yttrium triiodide (space group R-3), no spin
functional: r²SCAN+rVV10
energy of formation: -1.62 eV per atom
observed: YI3 (R-3): formation enthalpy = -598 kJ/mol (298 K)

Ti25N26 (space group R-3m)
functional: r2SCAN
energy of formation: -1.88 eV per atom

L12 NbCo3
functional: r2SCAN
energy of formation: 0.00 eV per atom
observed: NbCo3 (phase not stated): formation enthalpy = -14.1 kcal/mol (298 K)

NaMgZn2InS5 (space group P21/m)
functional: r2SCAN
energy of formation: -1.14 eV per atom

Al2O3 (space group R-3m)
functional: r²SCAN+rVV10
energy of formation: -3.12 eV per atom
observed: Al2O3 (rhombohedral, R-3c): formation enthalpy = -1675.7 kJ/mol, or -3.4735 eV/atom (298 K)

SrNb6O16 (space group Amm2)
functional: r2SCAN
energy of formation: -2.97 eV per atom

Ba16PbPt7O24 (space group Amm2)
functional: r2SCAN
energy of formation: -2.19 eV per atom

V5Cu4 (space group I4/mmm)
functional: r2SCAN
energy of formation: 0.02 eV per atom

La3Sc2Al3O12 (space group Ia-3d)
functional: HSE06
energy of formation: -3.51 eV per atom

2H-LiNbS2
functional: r²SCAN+rVV10
energy of formation: -1.52 eV per atom

NaTbS2 (space group Fd-3m)
functional: r2SCAN
energy of formation: -2.14 eV per atom

Y5Si3H (space group P6_3/mcm)
functional: r2SCAN
energy of formation: -0.80 eV per atom